Simulation summary

compound	space group	system	theory	remark	result
isolated Ni atom dissolved in a-SiO2 (OH:Si = 1:6)	-	ground-state site in each structural model, averaged over models	r2SCAN+rVV10 on r2SCAN geometries	not checked against measurements; the glass is a bond-switching model	(+2/+1) thermodynamic transition level above the valence band edge 1.91 eV; (+1/0) thermodynamic transition level above the valence band edge 3.36 eV; (0/−1) thermodynamic transition level above the valence band edge 4.96 eV
clean monoclinic ZrO2(001)	-	ordered monolayer of the phosphonic acid C6H7O3P (R-PO(OH)2 → RPO3H* + H*, R = phenyl, H* on a surface anion)	rev-vdW-DF2	not checked against measurements; the surface may rebuild to a lower form; a small difference, which magnifies errors; at one density or more, includes a rearrangement of the surface; at one density or more, protons moved, so the layer isn't quite the equation's product	ΔE per added molecule (2.48 → 3.73 molecules/nm², ΔE < 0 favorable) -2.8 eV
amorphous HfSiO4	-	reaction Si-O + NH3 → Si-NH2 + H-O of one molecule with one Si-O bond, at one 1.59 Å bond picked for a low transition state, with the attacked Si bonded to 4 O, and the leaving O to 1 Si and 1 Hf at an angle of 117° to the bond	r2SCAN+rVV10	barely checked against measurements; a learned potential made the glass; other bonds change too; probably about 0.2 eV too low, to judge by coupled cluster on molecules; the search is unsure in glasses with a metal; includes the molecule's move from another atom, where it may react more easily; the attacked bond doesn't fully break	reaction barrier measured from the molecule's most stable state beside the bond 1.67 eV
α-SnO	P4/nmm	F on O's site next to interstitial H, charge +2, C1 symmetry, local vibrational mode: the 3rd highest of 3, a bend or wag of H across its bond to O	DFT (r2SCAN)	-	ω_harm 804 cm⁻¹; harmonic vibrational frequency (72-site supercell, single k-point) 816 cm⁻¹; harmonic wavenumber with deuterium substituted for the hydrogen atom of the defect 589 cm⁻¹; harmonic wavenumber after ¹⁶O → ¹⁸O isotopic substitution of one oxygen atom 0.98 Å from the defect's hydrogen 802 cm⁻¹
metallic silver	#225	substitutional manganese impurity, supercell size: 108 sites	DFT (r2SCAN)	-	QTAIM atomic charge q(Mn) 0.82 e; closest Mn-Ag contact 2.89 angstrom; Mn off-site displacement 0.00 angstrom; nearest-neighbour coordination of manganese 12; V_rel -1.4 Å^3; average principal value of the force-dipole tensor -0.9 eV
CCHCHCC on O-precovered Ir(211) (3.7 O/nm²)	-	slab cell with a surface area of 1.09 nm²	r2SCAN+rVV10//rev-vdW-DF2	the same calculation in rev-vdW-DF2 missed its lab check on clean surfaces	formation energy (reference species: CH4(g), H2(g)) 6.75 eV; adsorption energy penalty vs. the clean surface (positive = weaker binding) 1.28 eV
oxidation of GeH3-H at the Ge-H bond by aqueous H2O2 in the presence of HF	-	one-step oxidation mechanism, with 3 additional explicit waters, etchant as a preformed complex at 1 M	DLPNO-CCSD(T)/CBS//B3LYP-D4 plus ωB97M-V/SMD solvation	this method missed its lab check	reactant-complex free energy at 25 °C, referenced to the free reactants 24.9 kJ mol⁻¹; free-energy barrier from the separated reactants for formation of the Ge–O and H–O bonds with cleavage of the Ge–H and O–O bonds at 25 °C 135.6 kJ mol⁻¹; free energy of the product complex with respect to the isolated reactants at 25 °C -352.8 kJ mol⁻¹
amorphous SiO2 with 4.1 OH per nm²	-	band of the O-H stretch of OH bonded to Hf (the higher in wavenumber of 2 such; one mode per cell) at the reacting site before the step O-H* + O-Hf(OH)3* → (O)2Hf(OH)2* + H2O (earlier: HfCl4 binds at O-H and loses Cl as HCl, then H2O replaces the grafted group's Cl with OH, releasing HCl (three times)), 1.5 nm² cell	rev-vdW-DF2	such values missed their lab check in r2SCAN+rVV10; one small patch, and a learned potential made the glass	harmonic vibrational wavenumber ν̃ 3818 cm⁻¹
zinc-blende InP	F-43m	Tc on In's site, in its lowest form at each charge	hybrid DFT (HSE06)	-	V_rel (q = 0) -15.6 Å^3; slope of the defect formation energy versus biaxial strain in the (001) plane (tensile positive) for charge state 0 63 meV/%; slope of defect formation energy vs. axial tensile strain, uniaxial stress in the [110] direction, q = 0 31 meV/%
amorphous oxide of In and Zn in the atomic ratio 1:2	-	O atom (bonded to 1 In and 3 Zn; 3.18 Å from the defect) at an O vacancy (charge +2; the missing O was bonded to 2 In and 2 Zn; nearest metals Zn at 2.2 Å, Zn at 2.7 Å, In at 2.8 Å, In at 3.0 Å and Zn at 3.1 Å)	DFT (r2SCAN)	not checked against measurements; a learned potential made the glass; without the cell's charged background, about 0.2 eV higher per unit of positive charge; with the core hole its sign may differ	initial-state ΔBE(O 1s) vs. the O mean in the defect-free film -0.23 eV; O 1s binding energy shift without final-state effects, relative to the same atom in the absence of the defect 0.12 eV
wolfram	#223	vacancy-mediated iridium diffusion, substitutional on the W site, paired with V_W	DFT (r2SCAN)	-	net Bader charge of the Ir atom in the transition state -1.33 e; Ir magnetic moment at the saddle point 0 μ_B; relaxation volume ΔV_rel at the transition state -7.6 Å^3; closest Ir-W contact in the saddle-point configuration 2.52 angstrom
HfZrO4	Pc	Mg on Hf's site next to Si on Hf's site, polar orthorhombic phase, Hf and Zr in alternate (001) planes, charge -1, spin 1/2, about C1 symmetry, nucleus: Mg with 6 O at 2.02 to 2.42 Å, part of the defect, 5.24 Å from the atom with the most spin	r2SCAN on HSE06 geometries	this charge is never the stable one; the isotropic part lacks core polarization	²⁵Mg isotropic hyperfine coupling constant 0.09 MHz; ²⁵Mg axial hyperfine parameter b (A∥ = a + 2b) -0.04 MHz
2H-moly disulfide	-	substitutional titanium on the molybdenum site next to interstitial hydrogen, 2H polytype, at the measured lattice, charge -1, atom: S with 1 Ti at 2.39 Å and 2 Mo at 2.41 Å, 2.4 Å from the defect	HSE06 ΔSCF on r2SCAN geometries	such values missed their lab check, which had only other elements	S 2p core-level shift relative to the perfect crystal -0.97 eV
a-InGaZnO (In:Ga:Zn = 2:1:2)	-	H atom (of a hydroxyl; nearest O at 0.981 and 1.97 Å; its O has Zn at 1.96 Å (which has 4 O), Zn at 2.01 Å (4 O), In at 2.28 Å (6 O)) at interstitial H (charge +1; as a hydroxyl; nearest metals Zn at 2.5 Å, Zn at 2.5 Å, Ga at 2.5 Å, In at 2.7 Å and In at 3.2 Å)	HSE06 on r2SCAN geometries	such values missed their lab check, which had only other elements; a learned potential made the glass	²H C_Q 0.246 MHz; ηQ 0.02
outward diffusion of C at the stepped Ru(10-15) surface	-	1.0 C atoms/nm², from its most stable site up to 2.15 Å deep to that on the surface	BEEF-vdW on rescaled rev-vdW-DF2 geometries	not checked against measurements; a lower route may have been missed; not the effective barrier, as the route passes a lower minimum that would trap the atom	saddle-point energy relative to the initial site, ZPE not included 0.11 eV
Hg-substituted InAs (F-43m, 3.12% Hg occupancy on the In site, 5.6×10²⁰ cm⁻³)	-	periodic dopant array, charge state q = 0, cell fixed to the undoped r2SCAN+rVV10 lattice, no SOC	HSE06 on r2SCAN geometries	this method missed its lab check	calculated Eg(doped) − Eg(undoped), taken between host-like band edges -0.081 eV